Computed values

Compound	Case	Theory	Remark	(+1/0) charge transition level above the Si VBM [eV]
V_N + O near the Si3N4/Si(001) interface	distance from interface 1 into the amorphous Si3N4: 0.3 Å	TASK	one site in one model; one charge is only metastable; the defect moves or rebonds away from this site; includes a wider rearrangement of the stack; its depth differs with its charge; the same calculation in HSE06 missed its lab check	1.46